c-boron nitride, complex formed by a substitutional C impurity at the N site and a substitutional Mg impurity at the B site, charge -1, spin 1/2, about C3v symmetry, nucleus: B with 4 N at 1.54 to 1.57 Å, 3.73 Å from the atom with the most spin, mean of 3 alike
functional: r2SCAN on HSE06 geometries
nuclear quadrupole coupling constant of ¹¹B: -0.20 MHz
net spin within the atom's Voronoi cell: 0.009 electrons

w-aluminium nitride, complex formed by a substitutional B impurity at the Al site and a substitutional B impurity at the Al site, charge +1, spin 1/2, about C1 symmetry, nucleus: B with 4 N at 1.60 to 1.66 Å, part of the defect, 1.6 Å from the atom with the most spin
functional: r2SCAN on HSE06 geometries
nuclear quadrupole coupling constant of ¹¹B: -0.28 MHz
net spin within the atom's Voronoi cell: -0.016 electrons

α-quartz silicon(IV) oxide, complex formed by a substitutional B impurity at the Si site and an interstitial Li atom, charge +1, spin 1/2, about C1 symmetry, nucleus: B with 3 O at 1.35 to 1.41 Å, part of the defect, 2.49 Å from the atom with the most spin
functional: HSE
nuclear quadrupole coupling constant of ¹¹B: 3.53 MHz
electric field gradient asymmetry parameter: 0.23
net spin within the atom's Voronoi cell: -0.002 electrons
PAW-sphere p spin population of the atom: -0.001 electrons